Simulation summary

[r²SCAN] La7InTa8O8N16 (space group No. 8), (010) surface plane: γ_surf = 1.43 J m⁻²
[r²SCAN] Ta2B (space group I4/mcm), (112) surface: γ_surf = 3.40 J m⁻²
[r2SCAN+rVV10] La6GaSi2 (space group P-62m), (10-10) surface: γ_surf = 1.00 J m⁻²
[r²SCAN] Ni3Ge4 (space group No. 12), (100) surface plane, non-spin-polarized: γ_surf = 1.30 J m⁻²
[r²SCAN] Ta4CN3 (space group No. 221), (310) surface plane (remark: perhaps lowered by a distortion): γ_surf = 1.65 J m⁻²
[r²SCAN] MgBe8Cd7Ge16P32 (space group No. 82), (102) surface plane: γ_surf = 0.87 J m⁻²
[r²SCAN] HfTiN (space group Cmmm), (201) surface: γ_surf = 2.32 J m⁻²
[r²SCAN] YRhCd2 (space group No. 63), (112) surface plane: γ_surf = 1.07 J m⁻²
[r²SCAN] Ru16Si15Sb (space group Fm-3m), (331) surface: γ_surf = 1.67 J m⁻²
[r²SCAN] ordered BeTe0.5Se0.5 (space group No. 122), (110) surface plane: γ_surf = 0.47 J m⁻²
[r²SCAN] Y3BiS6 (space group No. 11), (100) surface plane: γ_surf = 0.46 J m⁻²
[r²SCAN] CuPO3 (space group No. 148), (0001) surface plane (remark: perhaps lowered by a distortion): γ_surf = 0.31 J m⁻²
[r²SCAN] A15 V3Si (space group No. 223), (210) surface plane: γ_surf = 2.55 J m⁻²
[r2SCAN+rVV10] orthorhombic ZnSnN2 (space group No. 33), (210) surface plane: γ_surf = 1.89 J m⁻²
[r²SCAN] marcasite-type RuAs2, (110) surface plane: γ_surf = 1.59 J m⁻²
[r²SCAN] NiGa2O4 (space group Imma), (110) surface: γ_surf = 1.61 J m⁻²